First-principles data

* Sc<sub>4</sub>Mo<sub>4</sub>B<sub>3</sub>C<sub>3</sub> (P-1, no. 2): DFT (PBEsol) formation energy -0.36 eV/atom
* CsRb<sub>2</sub>Au<sub>3</sub>Sb<sub>2</sub> (R-3m, no. 166): PET-OMat-S (machine-learned potential) formation energy -0.49 eV/atom
* Cr<sub>2</sub>Pd<sub>4</sub>AgAu (I4/mmm, no. 139): DFT (PBEsol) formation energy 0.00 eV/atom
* YAgCu (I4mm, no. 107): r2SCAN meta-GGA formation energy -0.22 eV/atom
* TiNb<sub>5</sub> (Cmmm, no. 65): PET-MAD-S 1.6 (machine-learned potential) formation energy 0.01 eV/atom
* HfNbTi<sub>3</sub>C<sub>5</sub> (I4mm, no. 107): r2SCAN+D3(BJ)-ATM+SOC (remark: doubtful: it includes the strain energy of another functional's geometry) formation energy -0.99 eV/atom
* Sc5PtIn4 (P4/mmm): r2SCAN meta-GGA formation energy -0.71 eV/atom
* CaRh<sub>2</sub>GaSi (P4/nmm, no. 129): r2SCAN+SOC formation energy -0.93 eV/atom
* CrCo<sub>5</sub> (Amm2, no. 38): DFT (PBEsol) (remark: doubtful) formation energy 0.03 eV/atom
* ScZrRuGa (P4mm, no. 99): rev-vdW-DF2 (remark: doubtful: it includes the strain energy of another functional's geometry) formation energy -0.64 eV/atom
* BaRhPtIn<sub>2</sub> (P4/nmm, no. 129): SG4 (remark: doubtful: it includes the strain energy of another functional's geometry) formation energy -0.50 eV/atom
* NbSeTe (R3m, no. 160): r2SCAN+D3(BJ) formation energy -0.75 eV/atom
* Mn<sub>5</sub>FePt<sub>2</sub>Ni<sub>8</sub> (P-1, no. 2): MACE-MPA-0 (machine-learned potential) formation energy -0.12 eV/atom
* CoAuIn<sub>3</sub> (P3m1, no. 156): optB88-vdW (remark: doubtful: it includes the strain energy of another functional's geometry) formation energy 0.05 eV/atom
* Au<sub>5</sub>Ag<sub>4</sub>Zn (P4/mmm, no. 123): vdW-DF3-opt1 (remark: doubtful: it includes the strain energy of another functional's geometry) formation energy -0.10 eV/atom
* HfZrAg (I4mm, no. 107): DFT (PBEsol) formation energy -0.13 eV/atom